{"compound": "slab of hexagonal wurtzite Al0.67Sc0.33N(0001) in contact on both sides with the (0001) surface of short-circuited ruthenium electrodes", "system": "10 cation layers thick, ordered alloy with zigzag minority-cation chains, hcp Ru strained to match the film, single domain, abrupt interfaces", "method": "r2SCAN+rVV10", "remark": "not checked against measurements", "polarization along the film normal for the mid-film geometry at zero electric field, with respect to the layered hexagonal structure [μC/cm²]": 108.0, "electric displacement at the centre of the film [μC/cm²]": 108.8, "mid-film ε⊥ (vs. bulk clamped to the film's in-plane lattice) [%]": 0.2, "average out-of-plane polar off-centering of cations relative to anions in the bulk [angstrom]": 0.50}
{"compound": "wurtzite Zn0.67Mg0.33O(0001) film sandwiched between Si-terminated NiSi2(111) electrodes under short-circuit conditions", "system": "8 cation planes, ordered alloy with zigzag chains of the minority cation, fluorite-type NiSi2 strained to the film, abrupt single-domain model", "method": "r2SCAN+rVV10", "remark": "not checked against measurements; carriers spilled into the film in r2SCAN+rVV10, so barriers and fields reflect a pinned band edge, not the interface", "polarization along the film normal for the mid-film geometry at zero electric field, with respect to the layered hexagonal structure [μC/cm²]": 82.4, "electric displacement at the centre of the film [μC/cm²]": 82.4}
{"compound": "a shorted capacitor of wurtzite GaN (0001) between MoO2-ended SrMoO3(001) electrodes", "system": "8 cation planes thick, cubic perovskite SrMoO3 strained to fit the film, abrupt single-domain model", "method": "r2SCAN+rVV10", "remark": "not checked against measurements; a band edge is near the Fermi level in r2SCAN+rVV10, so carriers may spill into the film", "polarization along the film normal for the mid-film geometry at zero electric field, with respect to the layered hexagonal structure [μC/cm²]": 130.7, "electric displacement at the centre of the film [μC/cm²]": 127.2}
{"compound": "ferroelectric t-PbTiO3(001) (P4mm) between (001)-oriented iron plates with no voltage across them", "system": "TiO2-terminated film of 17 cation planes, bcc Fe electrodes coherently strained to the film, sharp interfaces, monodomain", "method": "r2SCAN+rVV10", "remark": "not checked against measurements; carriers spilled into the film in r2SCAN+rVV10, so barriers and fields reflect a pinned band edge, not the interface", "zero-field polarization along the film normal for the mid-film geometry [μC/cm²]": 83.7, "electric displacement at the centre of the film [μC/cm²]": 82.9}